Formula	Symmetry	Case	Functional	Remark	Result	measured
hexagonal InHfN₂F	P6̄m2, hexagonal	-	HSE06@PBE	-	calculated smallest direct gap 1.512 eV	-
orthorhombic ScPb₂BiO₆	Amm2, orthorhombic	-	DFT-PBE	-	density 8.364 g/cm³; mean distance to the nearest neighbour 2.146 Å; lattice constant a 8.383 Å; lattice constant b 5.978 Å; lattice constant c 6.057 Å; mean distance from the Bi site to its 4 nearest neighbours 2.098 Å	-
trigonal CdHgSSe	P3m1, trigonal	-	Stillinger-Weber (force field)	-	volume 26.4 Å³/atom	-
Ce	Cmcm	-	DFT-PBEsol	-	calculated band gap 0.00 eV	Ce (β, hexagonal, P63/mmc): band gap = 0 eV (metallic, no gap)
tetragonal Sr₂NbRuO₆	P4/mbm, tetragonal	-	DFT-r2SCAN	-	net moment 0.12 μB/atom	-
rhombohedral CsNiP₃O₉	R3, rhombohedral	-	DFT-HSE06	-	net moment 0.14 μB/atom	-
orthorhombic ordered Hf₀.₂₅Ti₀.₇₅Si₂	Imm2, orthorhombic	+1.5% shear, axes [001] and [010]	DFT-PBE	-	mean distance to the nearest neighbour 2.514 Å; shortest distance from Hf to its first shell of neighbours 2.666 Å; longest distance from Hf to its first shell of neighbours 2.902 Å	-
monoclinic ordered In₀.₅Al₀.₅N	Cm, monoclinic	under uniaxial strain of -1.5% in the [010] direction	DFT-PBEsol	-	calculated band gap 1.21 eV	In0.5Al0.5N (alloy, wurtzite, P63mc): optical gap = 2.56 eV (film, sputtered on sapphire, degenerate n-type 10^20-10^21 cm-3, Burstein-Moss shifted)
monoclinic FeZnPBr	Pm, monoclinic	-	DFT-PBE	-	energy of formation -0.10 eV/atom	-
monoclinic ordered AlAs₀.₈₇₅Sb₀.₁₂₅	Pm, monoclinic	under uniaxial strain of +1.2% in the [010] direction	DFT-r2SCAN	-	mean electron mass 0.31 m_e	-
orthorhombic Li₃GeC₂	Imm2, orthorhombic	-	DFT-PBE	-	density 2.084 g/cm³; mean distance to the nearest neighbour 1.895 Å; lattice constant a 4.020 Å; lattice constant b 5.664 Å; lattice constant c 16.44 Å; mean distance from the Ge site to its first shell of neighbours 1.783 Å	-
alpha-SnSe	Pnma	+2.25% uniaxial strain along [010], other dimensions held	GW (G₀W₀@PBE)	doubtful: the k-points may have missed a band edge, or a crossing of bands	calculated band gap 0.98 eV	unstrained SnSe (B29, Pnma): band gap = 0.88 eV
Li3Ba4Co2P6	Cmcm	-	DFT-PBE	-	volume 23.8 Å³/atom	-
rock-salt RbBr	Fm-3m	+1.5% biaxial strain in the (110) plane	DFT-PBE	-	mean electron mass 0.39 m_e	-
Ti2VCN2	P-3m1	-1.6% uniaxial strain along [0001]	DFT-PBE	doubtful	density of states within about 0.2 eV of the Fermi level 0.460 states/eV per atom; energy relative to the unstrained cell 3.234 meV/atom; uniaxial stress, positive in tension -6.790 GPa	-
monoclinic Zr₂NbWC₄	C2/m, monoclinic	-	DFT-PBEsol	-	volume 11.5 Å³/atom	-